Simulation summary

Crystal; System; Theory; Remark; Surface segregation energy E_seg^surf relative to substitution in bulk Ir, solute on the TiN fracture surface (negative if bound) [eV]
Cr at the coincidence interface of Ir(111) with Ti-terminated TiN(111); one solute atom per 1.02 nm², matched at 16:13 surface cells, rotated by 13.9°, TiN strained by 0.8% and 0.8%; r2SCAN meta-GGA; "not checked against measurements; an idealized interface, with no sites tried inside the TiN; the conductor would break within itself first"; 1.54